hexagonal YCu5 (10-10)/orthorhombic AlGaN2 (010) [wurtzite (10-10)]
functional: r2SCAN+rVV10
shortest nearest-neighbor distance across the interface: 2.38 Å
interfacial dipole: -0.748 eV

Fm-3m Au(100) on C2/m CuNbO3(110)
functional: r2SCAN+rVV10
shortest nearest-neighbor distance across the interface: 2.55 Å
interfacial dipole: 0.169 eV

fcc Al (100)/cubic CrN (100)
functional: r2SCAN+rVV10
shortest nearest-neighbor distance across the interface: 1.98 Å
interfacial dipole: 0.401 eV

CsCl-type TbZn (110)/rock-salt MgO (100)
functional: r2SCAN+rVV10
shortest nearest-neighbor distance across the interface: 2.43 Å
interfacial dipole: 1.91 eV

Fm-3m Ag(111) on Fm-3m Li3Sb(111), fit 4
functional: r2SCAN+rVV10
shortest nearest-neighbor distance across the interface: 2.44 Å
interfacial dipole: 1.65 eV

C40 NbGe2 (10-10)/cubic AlP (110)
functional: r2SCAN+rVV10
shortest nearest-neighbor distance across the interface: 2.39 Å
interfacial dipole: -0.984 eV

Fm-3m Pt(111) on F-43m ZnS(111)B, fit 4
functional: r2SCAN+rVV10
shortest nearest-neighbor distance across the interface: 2.38 Å

cubic FeRh (110)/zinc-blende ZnTe (110)
functional: r2SCAN+rVV10
shortest nearest-neighbor distance across the interface: 2.53 Å
interfacial dipole: 0.471 eV

fcc Pt (110)/4H-CdBr2 (0001) [4H polytype]
functional: r2SCAN+rVV10
shortest nearest-neighbor distance across the interface: 2.66 Å
interfacial dipole: 0.993 eV

cubic CaO (100)/cubic SiC2N4 (100)
functional: r2SCAN+rVV10
shortest nearest-neighbor distance across the interface: 1.65 Å

cubic C (111)/hexagonal ZnO (0001)B, coincidence cell 2
functional: r2SCAN+rVV10
shortest nearest-neighbor distance across the interface: 1.42 Å

Chevrel-phase Mo3Te4 (10-11)/hexagonal AlN (11-20)
functional: r2SCAN+rVV10
shortest nearest-neighbor distance across the interface: 2.31 Å
interfacial dipole: 0.596 eV

P-6m2 GaSe(0001) on Fd-3m Si(111), fit 2
functional: r2SCAN+rVV10
shortest nearest-neighbor distance across the interface: 2.72 Å

cubic SrF2 (110)/cubic Y3Al5O12 (110)
functional: r2SCAN+rVV10
shortest nearest-neighbor distance across the interface: 1.77 Å

hexagonal VB2 (10-12)/cubic GaSb (110)
functional: r2SCAN+rVV10
shortest nearest-neighbor distance across the interface: 2.15 Å
interfacial dipole: -0.508 eV

fcc Ni (100)/tetragonal WO3 (001)
functional: r2SCAN+rVV10
shortest nearest-neighbor distance across the interface: 2.02 Å
interfacial dipole: -0.955 eV

Fm-3m Ir(111) on P3221 SiO2(10-11), fit 3
functional: r2SCAN+rVV10
shortest nearest-neighbor distance across the interface: 1.99 Å

Pbcn Mo2C(101) on R-3m BaSiF6(11-20)
functional: r2SCAN+rVV10
shortest nearest-neighbor distance across the interface: 2.30 Å
interfacial dipole: 0.581 eV

orthorhombic Ag3Sn (001)/trirutile MgSb2O6 (001), coincidence cell 2
functional: r2SCAN+rVV10
shortest nearest-neighbor distance across the interface: 2.01 Å
interfacial dipole: -1.33 eV

I4/mmm In(101) on P-3m1 SnS2(0001)
functional: r2SCAN+rVV10
shortest nearest-neighbor distance across the interface: 2.93 Å
interfacial dipole: -1.34 eV

hexagonal PtSb (10-10)/cubic Li2Te (111), coincidence cell 2
functional: r2SCAN+rVV10
shortest nearest-neighbor distance across the interface: 2.66 Å
interfacial dipole: 1.12 eV

bcc Ta (100)/tetragonal ZnF2 (100)
functional: r2SCAN+rVV10
shortest nearest-neighbor distance across the interface: 2.05 Å
interfacial dipole: -2.28 eV

C2/m Nb2Se(100) on P63mc AlN(10-10)
functional: r2SCAN+rVV10
shortest nearest-neighbor distance across the interface: 2.19 Å
interfacial dipole: -0.123 eV

β-Mo2N (001)/cubic Sc2O3 (100)
functional: r2SCAN+rVV10
shortest nearest-neighbor distance across the interface: 1.96 Å
interfacial dipole: 1.46 eV

I41/a CaMoO4(112) on Fd-3m Si(111), fit 2
functional: r2SCAN+rVV10
shortest nearest-neighbor distance across the interface: 1.70 Å

rutile RuO2 (110)/hexagonal AlN (10-10)
functional: r2SCAN+rVV10
shortest nearest-neighbor distance across the interface: 1.50 Å
interfacial dipole: 0.533 eV

bcc Mo (111)/rhombohedral CdCl2 (0001)
functional: r2SCAN+rVV10
shortest nearest-neighbor distance across the interface: 2.68 Å
interfacial dipole: -0.00938 eV

P-6m2 WN(10-12) on Fm-3m CaS(100)
functional: r2SCAN+rVV10
shortest nearest-neighbor distance across the interface: 2.41 Å
interfacial dipole: 1.53 eV

fcc Au (110)/β-PbF2 (111), coincidence cell 2
functional: r2SCAN+rVV10
shortest nearest-neighbor distance across the interface: 2.51 Å
interfacial dipole: 0.355 eV

hexagonal Ru (0001)/orthorhombic YAlO3 (110)
functional: r2SCAN+rVV10
shortest nearest-neighbor distance across the interface: 2.11 Å
interfacial dipole: 1.41 eV

fcc Al (111)/orthorhombic NiSi (111)
functional: r2SCAN+rVV10
shortest nearest-neighbor distance across the interface: 2.26 Å

hexagonal Sc5Si3 (0001)/trigonal La2O3 (01-11), coincidence cell 2
functional: r2SCAN+rVV10
shortest nearest-neighbor distance across the interface: 1.99 Å
interfacial dipole: 2.09 eV